anatase titanium dioxide ((001) biaxial strain, ε = +1%) was studied in Buckingham (force field), where its strain-induced change in total energy equals 2.955 meV atom⁻¹ and its avg. in-plane stress (+ = tension) equals 4.125 GPa.
Within rMS-RPBEl, Hf$_3$Co$_8$Cu (R3m, rhombohedral) (remark: doubtful: it includes the strain energy of another functional's geometry) is found to have a heat of formation of -0.30 eV atom⁻¹.
Ag$_3$Cu$_3$Al (R3m, rhombohedral) was studied in EAM (force field), where its atomic volume equals 15.1 Å³/atom.
SrCu2O3 (Cmmm) (+3% uniaxial strain along [001], other dimensions held) was studied in PBEsol+DMFT, where its long-time d-shell moment in the paramagnet (maximum over sites) equals 0.796 Bohr magnetons and its largest instantaneous d-shell moment m$_{inst}$ equals 0.921 Bohr magnetons.
AgZnIn$_2$ (R$\bar{3}$m, rhombohedral) was studied in r²SCAN+rVV10+SOC (remark: doubtful), where its mean Fermi velocity ⟨v$_F$⟩ equals 9.769 10⁵ m/s.
Pt$_3$Ni$_4$Ge$_4$ (P3m1, trigonal) was studied in PBEsol, where its heat of formation equals -0.31 eV atom⁻¹.
BaSrCa$_2$Zn$_4$Ge$_4$ (C2/m, monoclinic) was studied in r²SCAN, where its average distance from the Ge site to its 3 nearest neighbors equals 2.496 Å.
Within EAM (force field), Ti$_4$Mo$_3$ (Cm, monoclinic) (at 15 GPa) is found to have an atomic volume of 15.4 Å³/atom.
Within optPBE-vdW, FrRb$_2$TaTe$_4$ (I$\bar{4}$2m, tetragonal) (I222 ordering) (remark: doubtful: it includes the strain energy of another functional's geometry) is found to have an energy relative to the ordered I$\bar{4}$2m structure of -0.020 meV atom⁻¹.
Within r²SCAN, CaGa$_2$Se$_2$Te$_2$ (Cccm, orthorhombic) (remark: without LO-TO splitting) is found to have a highest phonon wavenumber at q = 0 (without LO–TO splitting) of 268 cm⁻¹.
Within rev-vdW-DF2, CdI2-type silicon disulfide (P$\bar{3}$m1, trigonal) is found to have a theoretical band-gap energy of 1.32 eV.
Within r²SCAN, CdAl4Sb4Se (R3m) is found to have a harmonic average of the effective mass of holes over crystal directions of 0.227 m₀.